First-principles data

[LAK] CsRbAg₆Te₂S₂ in Cm (remark: doubtful: it includes the strain energy of another functional's geometry): energy of mixing from CsRbAg6Te4 and CsRbAg6S4 in the C2/m structure = 5.676 meV/atom